Calculated properties

monoclinic V<sub>2</sub>AgO<sub>6</sub>H in #15
functional: r2SCAN + spin-orbit coupling
spin splitting of the valence band: 0.00 meV
k-linear spin-splitting coefficient of the valence band: 0.00 eV Å
spin-orbit-induced spin splitting in the conduction band: 0.00 meV
CB spin-splitting coefficient α: 0.00 eV Å

triclinic HgCs<sub>2</sub>Sb<sub>4</sub>S<sub>8</sub> in #2
functional: r2SCAN + spin-orbit coupling
spin splitting of the valence band: 0.00 meV
k-linear spin-splitting coefficient of the valence band: 0.00 eV Å
spin-orbit-induced spin splitting in the conduction band: 0.00 meV
CB spin-splitting coefficient α: 0.00 eV Å

monoclinic C<sub>2</sub>H<sub>10</sub>N<sub>2</sub>O<sub>8</sub>P<sub>2</sub>Zn<sub>2</sub> in #15
functional: r2SCAN + spin-orbit coupling
spin splitting of the valence band: 0.00 meV
k-linear spin-splitting coefficient of the valence band: 0.00 eV Å
spin-orbit-induced spin splitting in the conduction band: 0.00 meV
CB spin-splitting coefficient α: 0.00 eV Å

trigonal Lu<sub>2</sub>CBr<sub>2</sub> in #164
functional: r2SCAN + spin-orbit coupling
spin splitting of the valence band: 0.00 meV
k-linear spin-splitting coefficient of the valence band: 0.00 eV Å
spin-orbit-induced spin splitting in the conduction band: 0.00 meV
CB spin-splitting coefficient α: 0.00 eV Å

trigonal barium zincate (BaZnO<sub>2</sub>) in #152
functional: r2SCAN + spin-orbit coupling
spin splitting of the valence band: 16 meV
spin-orbit-induced spin splitting in the conduction band: 0.00 meV

orthorhombic Na<sub>2</sub>RbB<sub>6</sub>O<sub>10</sub>Br in #62
functional: r2SCAN + spin-orbit coupling
spin splitting of the valence band: 0.00 meV
k-linear spin-splitting coefficient of the valence band: 0.00 eV Å
spin-orbit-induced spin splitting in the conduction band: 0.00 meV
CB spin-splitting coefficient α: 0.00 eV Å

Na₂LuCO₇P in P2₁/m
functional: r2SCAN + spin-orbit coupling
spin splitting of the valence band: 0.00 meV
k-linear spin-splitting coefficient of the valence band: 0.00 eV Å
spin-orbit-induced spin splitting in the conduction band: 0.00 meV
CB spin-splitting coefficient α: 0.00 eV Å

monoclinic ZrTlS<sub>2</sub>Cl in #11
functional: r2SCAN + spin-orbit coupling
spin splitting of the valence band: 0.00 meV
k-linear spin-splitting coefficient of the valence band: 0.00 eV Å
spin-orbit-induced spin splitting in the conduction band: 0.00 meV
CB spin-splitting coefficient α: 0.00 eV Å

C7H4S3 in C2/c
functional: r2SCAN + spin-orbit coupling
spin splitting of the valence band: 0.00 meV
k-linear spin-splitting coefficient of the valence band: 0.00 eV Å
spin-orbit-induced spin splitting in the conduction band: 0.00 meV
CB spin-splitting coefficient α: 0.00 eV Å

triclinic C<sub>16</sub>H<sub>15</sub>N<sub>3</sub>O<sub>4</sub> in #2
functional: r2SCAN + spin-orbit coupling
spin splitting of the valence band: 0.00 meV
k-linear spin-splitting coefficient of the valence band: 0.00 eV Å
spin-orbit-induced spin splitting in the conduction band: 0.00 meV
CB spin-splitting coefficient α: 0.00 eV Å

triclinic magnesium hexafluoroarsenate (Mg(AsF<sub>6</sub>)<sub>2</sub>) in #2
functional: r2SCAN + spin-orbit coupling
spin splitting of the valence band: 0.00 meV
k-linear spin-splitting coefficient of the valence band: 0.00 eV Å
spin-orbit-induced spin splitting in the conduction band: 0.00 meV
CB spin-splitting coefficient α: 0.00 eV Å

monoclinic ZnCa<sub>2</sub>SbP in #11
functional: r2SCAN + spin-orbit coupling
spin splitting of the valence band: 0.00 meV
k-linear spin-splitting coefficient of the valence band: 0.00 eV Å
spin-orbit-induced spin splitting in the conduction band: 0.00 meV
CB spin-splitting coefficient α: 0.00 eV Å

orthorhombic MgTlCs<sub>2</sub>Cl<sub>5</sub> in #71
functional: r2SCAN + spin-orbit coupling
spin splitting of the valence band: 0.00 meV
k-linear spin-splitting coefficient of the valence band: 0.00 eV Å
spin-orbit-induced spin splitting in the conduction band: 0.00 meV
CB spin-splitting coefficient α: 0.00 eV Å

orthorhombic C<sub>7</sub>H<sub>4</sub>BrF<sub>2</sub>NO in #19
functional: r2SCAN + spin-orbit coupling
spin splitting of the valence band: 8 meV
spin-orbit-induced spin splitting in the conduction band: 0.00 meV

monoclinic SiN<sub>2</sub>H<sub>4</sub>F<sub>2</sub> in #12
functional: r2SCAN + spin-orbit coupling
spin splitting of the valence band: 0.00 meV
k-linear spin-splitting coefficient of the valence band: 0.00 eV Å
spin-orbit-induced spin splitting in the conduction band: 0.00 meV
CB spin-splitting coefficient α: 0.00 eV Å

monoclinic Bi<sub>2</sub>PbF<sub>8</sub> in #12
functional: r2SCAN + spin-orbit coupling
spin splitting of the valence band: 0.00 meV
k-linear spin-splitting coefficient of the valence band: 0.00 eV Å
spin-orbit-induced spin splitting in the conduction band: 0.00 meV
CB spin-splitting coefficient α: 0.00 eV Å

monoclinic silver tellurate (Ag<sub>2</sub>TeO<sub>4</sub>) in #15
functional: r2SCAN + spin-orbit coupling
spin splitting of the valence band: 0.00 meV
k-linear spin-splitting coefficient of the valence band: 0.00 eV Å
spin-orbit-induced spin splitting in the conduction band: 0.00 meV
CB spin-splitting coefficient α: 0.00 eV Å

rhombohedral PtBeF<sub>6</sub> in #148
functional: r2SCAN + spin-orbit coupling
spin splitting of the valence band: 0.00 meV
k-linear spin-splitting coefficient of the valence band: 0.00 eV Å
spin-orbit-induced spin splitting in the conduction band: 0.00 meV
CB spin-splitting coefficient α: 0.00 eV Å

monoclinic Tl<sub>3</sub>Rb<sub>2</sub>CsCl<sub>6</sub> in #12
functional: r2SCAN + spin-orbit coupling
spin splitting of the valence band: 0.00 meV
k-linear spin-splitting coefficient of the valence band: 0.00 eV Å
spin-orbit-induced spin splitting in the conduction band: 0.00 meV
CB spin-splitting coefficient α: 0.00 eV Å

orthorhombic arsenic pentaselenide (As<sub>2</sub>Se<sub>5</sub>) in #43
functional: r2SCAN + spin-orbit coupling
spin splitting of the valence band: 15 meV
spin-orbit-induced spin splitting in the conduction band: 33 meV

monoclinic GaSiSe<sub>3</sub> in #12
functional: r2SCAN + spin-orbit coupling
spin splitting of the valence band: 0.00 meV
k-linear spin-splitting coefficient of the valence band: 0.00 eV Å
spin-orbit-induced spin splitting in the conduction band: 0.00 meV
CB spin-splitting coefficient α: 0.00 eV Å

rhombohedral NbCu<sub>3</sub>Se<sub>3</sub>S in #160
functional: r2SCAN + spin-orbit coupling
spin splitting of the valence band: 0.00 meV
k-linear spin-splitting coefficient of the valence band: 0.09 eV Å
spin-orbit-induced spin splitting in the conduction band: 0.00 meV
CB spin-splitting coefficient α: 0.07 eV Å

cubic potassium hexahydridosilicate in #225
functional: r2SCAN + spin-orbit coupling
spin splitting of the valence band: 0.00 meV
k-linear spin-splitting coefficient of the valence band: 0.00 eV Å
spin-orbit-induced spin splitting in the conduction band: 0.00 meV
CB spin-splitting coefficient α: 0.00 eV Å

cubic NpInRb<sub>2</sub>O<sub>6</sub> in #225
functional: r2SCAN + spin-orbit coupling
spin splitting of the valence band: 0.00 meV
k-linear spin-splitting coefficient of the valence band: 0.00 eV Å
spin-orbit-induced spin splitting in the conduction band: 0.00 meV
CB spin-splitting coefficient α: 0.00 eV Å

orthorhombic Li<sub>2</sub>CsBS<sub>3</sub> in #62
functional: r2SCAN + spin-orbit coupling
spin splitting of the valence band: 0.00 meV
k-linear spin-splitting coefficient of the valence band: 0.00 eV Å
spin-orbit-induced spin splitting in the conduction band: 0.00 meV
CB spin-splitting coefficient α: 0.00 eV Å

monoclinic Y<sub>2</sub>CaF<sub>8</sub> in #8
functional: r2SCAN + spin-orbit coupling
spin splitting of the valence band: 0.00 meV
spin-orbit-induced spin splitting in the conduction band: 0.00 meV

C12H15ClO3 in P-1
functional: r2SCAN + spin-orbit coupling
spin splitting of the valence band: 0.00 meV
k-linear spin-splitting coefficient of the valence band: 0.00 eV Å
spin-orbit-induced spin splitting in the conduction band: 0.00 meV
CB spin-splitting coefficient α: 0.00 eV Å

monoclinic C<sub>6</sub>H<sub>15</sub>N<sub>3</sub>O<sub>7</sub> in #15
functional: r2SCAN + spin-orbit coupling
spin splitting of the valence band: 0.00 meV
k-linear spin-splitting coefficient of the valence band: 0.00 eV Å
spin-orbit-induced spin splitting in the conduction band: 0.00 meV
CB spin-splitting coefficient α: 0.00 eV Å

orthorhombic CuAsSe<sub>2</sub> in #62
functional: r2SCAN + spin-orbit coupling
spin splitting of the valence band: 0.00 meV
k-linear spin-splitting coefficient of the valence band: 0.00 eV Å
spin-orbit-induced spin splitting in the conduction band: 0.00 meV
CB spin-splitting coefficient α: 0.00 eV Å

C14H18N2O4S in P-1
functional: r2SCAN + spin-orbit coupling
spin splitting of the valence band: 0.00 meV
k-linear spin-splitting coefficient of the valence band: 0.00 eV Å
spin-orbit-induced spin splitting in the conduction band: 0.00 meV
CB spin-splitting coefficient α: 0.00 eV Å

tetragonal CdK<sub>2</sub>GeTe<sub>4</sub> in #121
functional: r2SCAN + spin-orbit coupling
spin splitting of the valence band: 0.00 meV
spin-orbit-induced spin splitting in the conduction band: 3 meV
CB spin-splitting coefficient α: 0.13 eV Å

BaAu2SiSeS3 in P1
functional: r2SCAN + spin-orbit coupling
spin splitting of the valence band: 17 meV
k-linear spin-splitting coefficient of the valence band: 0.30 eV Å
spin-orbit-induced spin splitting in the conduction band: 7 meV
CB spin-splitting coefficient α: 0.21 eV Å